Computed values

zeta-Nb2O5, Bi on the Nb site / G0W0@r2SCAN + r2SCAN relaxation energies (remark: spin-orbit coupling matters here, and is left out; the host's gap is unsure; not converged with the cell's size; not checked against measurements) / transition level above valence band (0/-2) 2.19 eV
diamond cubic Si in Fd-3m, Al on Si's site next to S on Si's site, in its lowest form at each charge / DFT-HSE06 / transition level above valence band (+1/0) 0.90 eV / pressure coefficient of the transition level's height above the valence band (+1/0) 8 meV/GPa / pressure coefficient of the transition level's depth below the conduction band (+1/0) -26 meV/GPa
ferroelectric LiTaO3 in R3c, Pt on the Ta site / DD-RSH-CAM (remark: spin-orbit coupling matters here, and is left out; less sure for a partly filled d or f shell) / transition level above valence band (-1/-2) 4.78 eV / transition level below conduction band (-1/-2) 1.76 eV / transition level above valence band (-2/-3) 5.09 eV / transition level below conduction band (-2/-3) 1.45 eV
β-Ga2O3 in C2/m, Li on Ga's site next to a vacancy of O, on the Ga site with 6 O neighbours at a mean 2.00 Å and the O site with 3 Ga neighbours at a mean 1.87 Å, net spin 1 μB at charge -1 and 0 μB at charge -2, in a metastable form at charge -1 / DD-r2SCAN (remark: one charge is never the lowest (negative U)) / transition level above valence band (-1/-2) 3.37 eV / transition level below conduction band (-1/-2) 2.17 eV
chromium substituting for molybdenum in a free-standing 2H Janus MoSSe single layer / r2SCAN+rVV10 (remark: such values missed their lab check) / transition level above valence band (+1/0) -0.24 eV / transition level below conduction band (+1/0) 1.91 eV / transition level relative to the vacuum level (+1/0) -6.12 eV / transition level above valence band (0/-1) 1.53 eV / transition level below conduction band (0/-1) 0.14 eV / transition level relative to the vacuum level (0/-1) -4.35 eV
an extra Ni atom in amorphous sp²-bonded BN, mean over cells' lowest sites / r2SCAN+rVV10 on r2SCAN geometries (remark: not checked against measurements; the glass is a bond-switching model) / transition level above valence band (+1/0) 1.06 eV
4H-SiC, P on the C site adjacent to Mg on the Si site, in its lowest form at each charge / DD-r2SCAN (remark: the spin is unsure; not checked against measurements) / transition level above valence band (+1/0) 0.66 eV / pressure coefficient of the transition level's height above the valence band (+1/0) 3 meV/GPa / pressure coefficient of the transition level's depth below the conduction band (+1/0) 0 meV/GPa
GaN, interstitial Fe, net spin 4 μB at charge +2 and 3 μB at charge +1 / HISS (remark: this method missed its lab check) / transition level above valence band (+2/+1) 2.14 eV / transition level below conduction band (+2/+1) 1.92 eV
Si on Se's site in free-standing monolayer 1T-HfSe2 / DFT-HSE06 (remark: depends on the cell's size; such values missed their lab check) / transition level above valence band (0/-1) 1.04 eV / transition level below conduction band (0/-1) 0.32 eV / transition level relative to the vacuum level (0/-1) -5.09 eV
cubic BAs in F-43m, Sr on the B site / r2SCAN with HSE06 band edges (remark: not converged with the cell's size; this method missed its lab check) / transition level above valence band (+1/0) 0.40 eV / transition level below conduction band (+1/0) 1.43 eV
ordered Ga0.25Al0.75P in P-43m, interstitial Ta, an ordered alloy / r2SCAN with HSE06 band edges (remark: a lower state may be missing; spin-orbit coupling matters here, and is left out; less sure for a partly filled d or f shell; a charge may not be stable; an unsure finite-size correction) / transition level above valence band (+3/+2) 0.01 eV / transition level below conduction band (+3/+2) 2.30 eV
wurtzite ZnO in P63mc, Ru on Zn's site, net spin 1 μB at charge +3 and 0 μB at charge +2 / HISS (remark: this method missed its lab check) / transition level above valence band (+3/+2) 0.47 eV / transition level below conduction band (+3/+2) 2.99 eV